Simulation summary

Sc on C's site in 3C-SiC in F-43m (charge +3, Sc relaxed off the site, like an interstitial beside a vacancy, no free-carrier scattering, 1e20 defects/cm³) was studied in HSE06 (partly with r2SCAN force constants) + T-matrix and Boltzmann transport (remark: the same calculation in r2SCAN missed its lab check on dopants that give free carriers; the defect's scattering is probably a little low; from a small supercell, whose images affect the defect strongly; rough, as an atom is too loosely held to be harmonic), where its mean defect-induced phonon scattering rate at 2 THz equals 2.4 ns⁻¹, its mean defect-induced phonon scattering rate at 3 THz equals 5.2 ns⁻¹, its mean defect-induced phonon scattering rate at 4 THz equals 68 ns⁻¹, its mean defect-induced phonon scattering rate at 6 THz equals 150 ns⁻¹, its mean defect-induced phonon scattering rate at 8 THz equals 220 ns⁻¹ and its mean defect-induced phonon scattering rate at 12 THz equals 170 ns⁻¹.
A Ce_Al center in aluminum nitride (net charge +1 per defect, number density 1 x 10^20/cm^3, scattering by free charge carriers excluded) was studied in r2SCAN + T-matrix and Boltzmann transport (remark: this method missed its lab check on dopants that give free carriers; the defect's scattering is probably a little low), where its mean defect-induced phonon scattering rate at 2 THz equals 25 ns⁻¹, its mean defect-induced phonon scattering rate at 3 THz equals 560 ns⁻¹, its mean defect-induced phonon scattering rate at 4 THz equals 97 ns⁻¹, its mean defect-induced phonon scattering rate at 6 THz equals 76 ns⁻¹, its mean defect-induced phonon scattering rate at 8 THz equals 110 ns⁻¹ and its mean defect-induced phonon scattering rate at 12 THz equals 94 ns⁻¹.
Cl on C's site in C in Fd-3m (charge +1, no free-carrier scattering, 1e20 defects/cm³) was studied in r2SCAN + T-matrix and Boltzmann transport (remark: this method missed its lab check on dopants that give free carriers), where its mean defect-induced phonon scattering rate at 4 THz equals 1.7 ns⁻¹, its mean defect-induced phonon scattering rate at 6 THz equals 12 ns⁻¹, its mean defect-induced phonon scattering rate at 8 THz equals 64 ns⁻¹, its mean defect-induced phonon scattering rate at 12 THz equals 410 ns⁻¹, its mean defect-induced phonon scattering rate at 16 THz equals 240 ns⁻¹ and its mean defect-induced phonon scattering rate at 24 THz equals 160 ns⁻¹.
A Cr_i center in silicon (defect charge +1, spin moment 5 μB, concentration 1·10²⁰ cm⁻³, neglecting scattering by free electrons and holes) was studied in r2SCAN + T-matrix and Boltzmann transport (remark: this method missed its lab check on dopants that give free carriers; leaves out scattering by the defect's spin or reorientation), where its mean defect-induced phonon scattering rate at 1 THz equals 0.11 ns⁻¹, its mean defect-induced phonon scattering rate at 1.5 THz equals 0.73 ns⁻¹, its mean defect-induced phonon scattering rate at 2 THz equals 3.5 ns⁻¹, its mean defect-induced phonon scattering rate at 3 THz equals 100 ns⁻¹, its mean defect-induced phonon scattering rate at 4 THz equals 110 ns⁻¹ and its mean defect-induced phonon scattering rate at 6 THz equals 130 ns⁻¹.
Within HSE06 (partly with r2SCAN force constants) + T-matrix and Boltzmann transport, a Cl_As center in c-boron arsenide (1×10^20 uncharged defects per cm³, each with 2 unpaired electrons) (remark: the same calculation in r2SCAN missed its lab check; leaves out scattering by the defect's spin or reorientation; from a small supercell, whose images affect the defect strongly) is found to have a mean defect-induced phonon scattering rate at 1.5 THz of 0.68 ns⁻¹, a mean defect-induced phonon scattering rate at 2 THz of 2.4 ns⁻¹, a mean defect-induced phonon scattering rate at 3 THz of 18 ns⁻¹, a mean defect-induced phonon scattering rate at 4 THz of 83 ns⁻¹, a mean defect-induced phonon scattering rate at 6 THz of 61 ns⁻¹ and a mean defect-induced phonon scattering rate at 8 THz of 54 ns⁻¹.